First-principles data

| Compound | Symmetry | Method | Calculated energy gap [eV] | expt. |
|---|---|---|---|---|
| rhombohedral ZnCd4Te5 | #160 | HSE06+D3 | 1.7 | Cd0.8Zn0.2Te (alloy, F-43m): optical gap 1.57 eV (300 K, transmission cut-on energy, optical transmission) |
| AgGa2Si2AsP4 | P1 | r2SCAN | 1.5 | - |